Calculated properties

low-density amorphous InGaZnO4 (4.75 g/cm³), O atom (bonded to 3 In and 1 Zn; 3.38 Å from the defect) at an O vacancy holding one H (charge -1; as H on metal; the missing O was bonded to 1 In, 1 Ga and 1 Zn; nearest metals In at 1.7 Å, Zn at 1.8 Å, Ga at 2.3 Å, In at 3.7 Å and In at 4.2 Å) | LAK on r²SCAN geometries (remark: such values missed their lab check; a learned potential made the glass; metals trap two of the electrons, and in HSE06 such forms are almost never as stable as charge +1) | C_Q(¹⁷O): 2.16 MHz